DFT results

interstitial N at the coincidence interface of NiAl(110) with N-terminated wurtzite AlN(000-1), 1 solute per 0.93 nm², 8:11 surface unit cell match, twist angle 12.4°, AlN strain 3.7% and -2.7% / DFT-r2SCAN (remark: not checked against measurements; an idealized interface, with no sites tried inside the AlN; on the faces it's nearly two separate defects; the conductor would break within itself first) / surface segregation energy of an interstitial solute from bulk NiAl onto the NiAl fracture surface (< 0 when bound): -2.13 eV